First-principles data

When Ga$_8$PtY$_2$ [P4/mmm] is calculated with PBEsol, the density of states within about 0.4 eV of the Fermi level is 0.338 states/eV per atom.

When a (10$\bar{1}$1)-oriented surface of P$_2$SbSn$_4$ [R$\bar{3}$m] (t$_{film}$ = 10.5 Å) is calculated with optB88-vdW (remark: doubtful: it includes the strain energy of another functional's geometry), the surface energy is 0.55 J/m2.

We ran PBEsol on Al$_3$Hf$_2$Ru [P6$_3$/mmc] and found that its volume is 16.5 Å³/atom.

When Ge$_4$PtRu$_3$Zr$_4$ [Pm] is calculated with PBEsol, the density of states within about 0.4 eV of the Fermi level is 0.555 states/eV per atom and the energy of mixing from ZrRuGe and ZrPtGe in the Pnma structure is -5.779 meV/atom.

We ran LDA on AlGe$_2$La [P$\bar{3}$m1] and found that its formation energy is -0.57 eV/atom.

We ran WC on a neutral missing N atom (site 2 of 2) in AgNaN2O4 [Fdd2] (32-atom supercell, referenced to the pure elements) (remark: doubtful: it includes the strain energy of another functional's geometry) and found that its formation energy is 1.57 eV.

When a (110)-oriented surface of Hf$_3$N$_4$Zr$_2$ [C2/m] (t$_{film}$ = 6.0 Å) is calculated with PBEsol, the density of states within about 0.2 eV of the Fermi level is 0.585 states/eV per atom.

We ran r2SCAN+SOC on the (100) surface of YCu2Ga2 [P4/nmm] (8.1 Å film) and found that its surface energy is 1.43 J/m2.

We ran HSE06 on a (100)-oriented surface of AgCuLa$_2$ [Pmn2$_1$] (t$_{film}$ = 4.7 Å) (remark: doubtful: it includes the strain energy of another functional's geometry) and found that its surface energy is 0.88 J/m2.

When InOSr$_3$ [Pm$\bar{3}$m] is calculated with SevenNet-l3i5 (machine-learned potential), the shear modulus (Hill average) is 21.18 GPa, the Young's modulus (Hill average) is 53.50 GPa, the elastic constant C11 is 61.99 GPa, the elastic constant C12 is 25.44 GPa, the elastic constant C44 is 23.37 GPa and the Poisson's ratio (Hill average) is 0.263.

We ran MACE-MPA-0 (machine-learned potential) on Al$_5$Co$_4$Nb [P4/mmm] and found that its shear modulus (Hill average) is 102.9 GPa, its Young's modulus (Hill average) is 260.8 GPa, its elastic constant C11 is 294.0 GPa, its elastic constant C12 is 130.3 GPa, its elastic constant C13 is 139.6 GPa and its elastic constant C33 is 274.0 GPa.

We ran r2SCAN on Bi$_\text{Sn}$ in Ge$_2$Si$_9$Sn [Cm] (1 out of 4) (remark: doubtful) and found that its substitution energy is 1.17 eV.

When Ag$_\text{Pt}$ (next to 3 Ca, 4 Pt, 3 Sn and 1 Y) in CaPt$_4$Sn$_2$Y [P$\bar{6}$m2] (1 out of 16) is calculated with PBEsol, the density of states within about 0.4 eV of the Fermi level is 0.472 states/eV per atom.

When Re substituting for Sn in 2H-SnS2 [P-3m1] (1 in 9) is calculated with rVV10 (remark: doubtful: the moment doesn't fit the electron count, so bands are partly filled on this k-mesh), the net spin moment of the cell is 2.407 μB and the largest spin moment on one atom is 1.245 μB.

We ran revTPSS on a two-dimensional structure of Pd$_2$Se$_3$ [Cmcm] (2L) and found that its ionization potential is 4.73 eV.

We ran r2SCAN on neutral V$_\text{P}$ (5-fold site) in Ca$_2$CuP$_3$Pt$_7$ [I$\bar{4}$m2] (cell size N$_{atoms}$ = 26) (remark: doubtful: the cell's symmetry or starting geometry may have kept it from a lower structure) and found that its density of states within about 0.4 eV of the Fermi level is 0.495 states/eV per atom.

When Ag$_3$Ba$_4$LiPd$_4$Zn$_4$ [R3m] is calculated with PBEsol, the density of states within about 0.4 eV of the Fermi level is 0.431 states/eV per atom and the energy of mixing from BaPdAgZn and BaPdLiZn in the R3m structure is -5.955 meV/atom.

When a (100)-oriented surface of Bi$_2$GeRh$_3$ [Cmc2$_1$] (t$_{film}$ = 5.8 Å) is calculated with HISS, the work function is 4.42 eV.

We ran MACE-MPA-0+D3(BJ) (machine-learned potential) on Ga$_4$SSe$_3$ [C2/m] and found that its formation energy is -0.63 eV/atom.

We ran PBEsol on neutral H$_\text{i}$ in Al$_5$AsSb$_4$ [I$\bar{4}$] (cell size N$_{atoms}$ = 40) (remark: doubtful: the moment doesn't fit the electron count, so bands are partly filled on this k-mesh) and found that its net spin moment of the cell is 0.503 μB and its largest spin moment on one atom is 0.029 μB.

When the (001) surface of Fe8Sn [I4/mmm] (7.1 Å film) is calculated with HISS, the work function is 4.36 eV.

When CdTe$_3$Zn$_2$ [Cmc2$_1$] is calculated with SG4, the calculated band gap is 0.95 eV.

When AgAuAl2 [P-1] is calculated with LDA, the density of states within about 0.4 eV of the Fermi level is 0.223 states/eV per atom.

We ran r2SCAN-L on CuNi$_2$Sn [P4/mmm] and found that its density of states within about 0.4 eV of the Fermi level is 0.511 states/eV per atom.

When Sn$_2$Te$_8$TiZr [Cm] is calculated with r2SCAN+rVV10, the density is 6.177 g/cm³, the mean distance to the nearest neighbour is 2.821 Å, the lattice constant a is 16.38 Å, the lattice constant b is 4.031 Å, the lattice constant c is 11.38 Å and the β of the conventional cell is 90.32 °.

When Ni$_2$PtRh$_5$ [Cm] is calculated with PBEsol, the magnetic moment is 0.32 μB/atom.

We ran r2SCAN on the (100) surface of Fe2PdNi [I4/mmm] (9.0 Å film) and found that its surface energy is 2.22 J/m2.

We ran HSE06 on the (100) surface of Fe2TlSe2 [I4/mmm] (7.2 Å film) (remark: doubtful: it includes the strain energy of another functional's geometry) and found that its surface energy is 0.37 J/m2.

We ran r2SCAN+SOC on a (10$\bar{1}$1)-oriented surface of Mg$_3$Zr$_2$ [R$\bar{3}$m] (t$_{film}$ = 11.0 Å) (remark: doubtful: it includes the strain energy of another functional's geometry) and found that its surface energy is 1.22 J/m2.

When MoSiZr [Pnma] is calculated with HSE06, the density of states within about 0.4 eV of the Fermi level is 0.350 states/eV per atom.

When Fr2Na3I5 [C2/m] is calculated with HSE06, the calculated widest gap near the Fermi level is 4.334 eV and the calculated gap between filled and empty levels is 4.334 eV.

We ran r2SCAN on the (100) surface of Na2SrCoO4 [I-4] (11.4 Å film) and found that its electron affinity is 4.74 eV.